{"compound": "InPt2RhY3Ge2", "space_group": "#38", "method": "r2SCAN", "Ge 4p contribution to N(EF) in states per eV per Ge atom": 0.36}
{"compound": "γ-Ca2GeO4", "method": "GW (G0W0@r2SCAN)", "theoretical direct gap Eg^dir [eV]": 6.64, "quasiparticle renormalization factor Z at the VBM": 0.78, "quasiparticle weight at the conduction band minimum": 0.85, "theoretical fundamental gap including spin–orbit effects [eV]": 6.49, "theoretical direct band gap with SOC [eV]": 6.64}
{"compound": "RuIr2Ga3", "space_group": "Cmmm", "method": "r2SCAN", "theoretical energy gap [eV]": 0.0}
{"compound": "CrZnCsTe3", "space_group": "#11", "method": "r2SCAN+rVV10", "formation energy [eV/atom]": -0.7}
{"compound": "BiLaBa2O6", "space_group": "#14", "method": "r2SCAN shifted to the HSE06 gap", "index of refraction at 589 nm almost perpendicular to the ab-plane": 2.08, "real part of the refractive index for E ∥ b at 589 nm": 2.08, "refractive index at 589 nm in a direction 9° from the a axis": 2.10}
{"compound": "Sc6AsN2S3", "space_group": "#12", "method": "r2SCAN", "formation energy [eV/atom]": -2.0}
{"compound": "Rh2Mo3N", "space_group": "#213", "method": "r2SCAN", "N-site Vzz [×10²¹ V/m²]": 0.49, "N quadrupolar asymmetry parameter ηQ": 0.00, "modulus of the nitrogen nuclear quadrupole coupling e²Qq/h [MHz]": 0.242, "highest-frequency N NQR line [MHz]": 0.181}
{"compound": "Bi2CuSr", "space_group": "#129", "method": "r2SCAN+rVV10", "real relative permittivity (n² − k²) at 633 nm": -1.4, "optical dielectric constant (imaginary part, 633 nm)": 3.1}
{"compound": "PtSc2", "space_group": "#62", "method": "r2SCAN", "ε2 at 3 eV excluding the intraband (Drude) term": 9.2, "ε2 at 5 eV excluding the intraband (Drude) term": 10}
{"compound": "CsCuIrBr6", "space_group": "C2", "method": "r2SCAN+rVV10", "energy above the hull (EAH) [meV/atom]": 75, "crystal binding energy relative to isolated atoms [eV/atom]": 3.09, "crystallographic density Dx [g/cc]": 4.80, "E_form (SOC) [eV/atom]": -0.717}
{"compound": "Au14CuSi", "space_group": "#38", "method": "r2SCAN", "mean Cu Bader volume [Å³]": 11.5, "mean Au Bader volume [Å³]": 18.1, "mean Si Bader volume [Å³]": 10.6}
{"compound": "GaP3O9", "space_group": "#9", "method": "HSE06", "theoretical energy gap [eV]": 7.3}